Calculated properties

Crystal & Space group & System & Functional & Result \\
\hline
YbGaH & Cmcm, No. 63 & - & r2SCAN & magnetization M 0.0 Bohr magnetons per atom \\
HfSeI & P4_2/mmc, No. 131 & - & r2SCAN+rVV10 & mean atomic volume 27 Å3/atom \\
Ca2FeN2 & C2/m, No. 12 & - & r2SCAN, averaged at 300 K & direction-averaged hole mass 2.26 m_0 \\
YRuB2 & Pnma, No. 62 & - & r2SCAN & crystal density 7.06 g/cm3; ΔE vs. competing phases 2 meV per atom; cohesive energy 6.35 eV/atom; total DOS at the Fermi energy 0.63 per eV per atom \\
InSiHS & Pmn2_1, No. 31 & - & r2SCAN+rVV10, averaged at 300 K & direction-averaged hole mass 0.37 m_0 \\
LiScTe2 & R-3m & - & r2SCAN+rVV10 & formation enthalpy -1.4 eV/atom \\
BaHg2Pb2 & I4/mmm & element: Ba & r2SCAN, harmonic & lowest optical phonon frequency ω_opt(Γ) in r2SCAN (< 0 if imaginary) 16 cm-1; r2SCAN frequency of the highest-lying Γ phonon before the LO-TO correction 123 cm-1; ω_min at cell-doubling q-points (r2SCAN, negative if imaginary) 18 cm-1; r2SCAN imaginary soft-mode frequency (most negative value, 0 if none) 0 cm-1; max. phonon freq. (r2SCAN) 127 cm-1; ⟨ωph⟩ (r2SCAN) 60 cm-1 \\
Ba2ThMn2Sb4 & C2/m, No. 12 & - & r2SCAN & crystal density 6.22 g/cm3; ΔE vs. competing phases 19 meV per atom; cohesive energy 3.93 eV/atom \\
NaCe2N3 & Immm, No. 71 & - & r2SCAN & static relative permittivity 65 \\
KAu2 & P6/mmm, No. 191 & - & r2SCAN & magnetization M 0.0 Bohr magnetons per atom \\
K2S & Fm-3m & - & r2SCAN+rVV10 & magnetization M 0.0 Bohr magnetons per atom \\
NaSi2P5 & C2/m, No. 12 & - & r2SCAN+rVV10 & magnetization M 0.0 Bohr magnetons per atom \\
NaSiBO4 & R3c & - & r2SCAN+rVV10 & lowest optical phonon frequency at Γ 73 cm-1; maximum phonon frequency ω_max at Γ (with NAC) 1185 cm-1 \\
Be(OH)F & Pmn2_1, No. 31 & gap: G0W0, wavelength: 157, thickness: 500 & r2SCAN with independent particles and G0W0's gap & ε∞ (IPA) 2.04 \\
Lu2FeN3 & Immm & - & r2SCAN & theoretical bandgap energy 0.9 eV \\
LiIrZn2 & Fm-3m, No. 225 & - & r2SCAN & formation enthalpy -0.4 eV/atom \\
MgSbAsO6 & P312, No. 149 & - & HSE06 & magnetization M 0.0 Bohr magnetons per atom \\
Bi3Se2S2Cl & C2/m, No. 12 & - & AMSET (r2SCAN's bands fitted to HSE06's, with spin-orbit coupling) & AMSET thermopower at n = 10¹⁹ cm⁻³ and T = 300 K -164 μV/K; intrinsic electron–polar-phonon scattering rate at 300 K 94.4 per ps; ratio of POP to total scattering rate for electrons in the pristine crystal at T = 300 K 96 % \\
CsBi2CuS4 & Cmc2_1, No. 36 & - & HSE06 & theoretical min. direct gap 1.27 eV; theoretical energy gap including spin-orbit interaction 0.64 eV \\
Re3BeAlSi4 & I4mm & - & HSE06 & theoretical bandgap energy 0.3 eV \\
Ni3B & Pnma, No. 62 & - & PBEsol, quasi-harmonic to first order & average linear thermal expansion coefficient at 300 K (PBEsol) 9.5 ppm/K; average linear thermal expansion coefficient from 300 to 1000 K calculated with PBEsol 10.8 ppm/K; GGA-PBEsol mean Grüneisen coefficient at 300 K 1.82; thermal pressure coefficient αK_T at 300 K (PBEsol) 7.06 MPa/K \\
PbThI6 & P312, No. 149 & - & rev-vdW-DF2 & formation enthalpy -1.0 eV/atom \\
Ni2In-type SrH2 & - & - & strained cells' stresses (r2SCAN+rVV10) & longitudinal modulus used as AMSET input 81 GPa \\
TeO2 & P21/c & - & r2SCAN & magnetization M 0.0 Bohr magnetons per atom \\